- Au6 Ga2 Sr1 (C2/m): DFT-r2SCAN theoretical bandgap 0.00 eV
- Ge1 O5 Pb1 Sr1 (C2/c): DFT-HSE06 theoretical bandgap 2.82 eV
- C10H13ClN4O (Cc): DFT-HSE06 theoretical bandgap 4.02 eV
- Al1 P2 Zr6 (P$\bar{6}$2m): DFT-r2SCAN theoretical bandgap 0.00 eV
- Au1 Cu5 Pd12 (C2/m): DFT-r2SCAN theoretical bandgap 0.00 eV
- Pt2FeGe (Fmmm): DFT-HSE06 theoretical bandgap 0.00 eV
- C1 Nb4 Zn2 (Fd$\bar{3}$m): DFT-r2SCAN theoretical bandgap 0.00 eV
- Ba2 Ga1 Mn1 Se5 (Cmc2$_1$): DFT-HSE06 theoretical bandgap 0.18 eV
- Fe1 O8 Ta2 Zn2 (C2/c): DFT-HSE06 theoretical bandgap 3.14 eV
- Br8 Mo1 Rb1 Tl2 (P2/m): DFT-HSE06 theoretical bandgap 0.49 eV
- As2 La2 Mn1 O2 Zn1 (P$\bar{4}$m2): DFT-HSE06 theoretical bandgap 1.92 eV
- O4 Sb1 Ta1 (P$\bar{1}$): DFT-HSE06 theoretical bandgap 3.79 eV; vs experiment: O4 Sb1 Ta1 (phase not stated): band gap 3.7 eV (powder)